SbAs₃Te₆ in P2₁/m, (102) surface / r2SCAN+rVV10 / surface energy: 0.28 J/m²
NbPtGe in Pnma, (112) surface / r²SCAN / surface energy: 1.51 J/m²
RbAlP in C2/m / HSE06 / computed E_g (direct): 1.61 eV
vacancy-ordered double perovskite Cs₂TeCl₆ / r2SCAN+rVV10 / E_form: -1.61 eV/atom
Nb₄CrSi₃ in I4/mcm / r²SCAN / mass density: 6.89 g/cm3 / ΔE vs. competing phases: 2 meV atom⁻¹ / E_coh: 6.04 eV/atom / N(E_F): 0.40 per eV per atom
Zn2TeSe in R3m, (11-20) surface / r2SCAN+rVV10 / surface energy: 0.43 J/m²
MgVO₃ in P1̄ / r²SCAN / total magnetic moment per atom: 0.00 μB per atom
Mg₂Sn in P6̄2m, (213̄1) surface / r²SCAN / surface energy: 0.63 J/m²
Sr2NiCu in P63/mmc / r2SCAN+rVV10 / bulk modulus: 28 GPa
CuInSiS₄ in I4̄ / r²SCAN / E_form: -0.70 eV/atom
BeAlSiO4(OH) in P21/c / HSE06 / computed band gap E_g: 7.52 eV
rock-salt ThC in Fm3̄m, nonmagnetic calculation / r²SCAN / mass density: 10.51 g/cm3 / E_coh: 7.19 eV/atom / N(E_F): 0.395 per eV per atom [expt.: ThC (B1, Fm-3m): density = 10.646 g/cm³ (X-ray density); ThC (Fm-3m): cohesive energy = 1435 kJ/mol (heats of formation)]
Sb₂AsS₂ in C2/m / r2SCAN+rVV10 / E_form: -0.22 eV/atom
Sc₃Ga₅O₁₂ in Ia3̄d, (110) surface / r²SCAN / surface energy: 1.85 J/m²
AgZn₂AlO₄ in I4̄2m / r²SCAN / E_form: -1.82 eV/atom
CoSeS in P2₁3 / r²SCAN / cell volume per atom: 15.5 A^3/atom
Na₂AlBO₄ in I4̄ / AFQMC on the volume (against r2SCAN) / ΔV/V (AFQMC − DFT): 0.3 %
Ga₂GeSe in I4̄2d, compare: mixture / LDA / DFT-LDA atomic volume: 22.84 A^3/atom / formation energy in the local density approximation: -0.265 eV/atom
Nb₂VC₂ in C2/m / r²SCAN / shear modulus of elasticity: 139 GPa / elastic modulus (E): 347 GPa
BaHg₈ in I4/mmm / r²SCAN / shear modulus of elasticity: 7 GPa / elastic modulus (E): 18 GPa
Ir₃Si₂ in P3̄m1 / r²SCAN / total magnetic moment per atom: 0.00 μB per atom
ZnInAlS₄ in I4̄ / r²SCAN / total magnetic moment per atom: 0.00 μB per atom
SrCuZn(PO₄)₂ in P1̄ / r2SCAN+U+rVV10 (remark: the magnetic order is undecided) / largest atomic magnetic moment: 0.74 Bohr magnetons / magnetic polarization J: 0.00 T / FM stabilisation energy against the most favourable competing order: 0.0 meV per magnetic atom
NiRu3Ga4 in Pmmm, (112) surface, no spin / r²SCAN / surface energy: 1.83 J/m²